Calculated properties

Calculations on the recoil ejection of HF from the surface of initially bare Ge(100), with buckled dimers (p(2×2)), then modified (added HF: 6.3 per nm²) (kick along the outward normal to the group HF as a whole, which has no covalent bonds to the surface and whose F is outermost, 1.28 nm² cell at 0 K, one trajectory after a recoil of 1.415 eV) with r2SCAN molecular dynamics (remark: may be off, as the trajectory didn't conserve energy well) yield a maximum pull-back force F_max(HF) of 0.59 eV/Å, a distance risen by the HF when the restoring force peaks of 0.430 Å, a HF exit angle relative to the normal as it clears the surface of 32 °, a translational kinetic energy of HF parallel to the surface at the moment of escape of 0.11 eV, a kinetic energy of HF in its center-of-mass frame as it clears the surface of 0.01 eV and a kinetic energy of the substrate when the HF group clears the surface of 0.31 eV.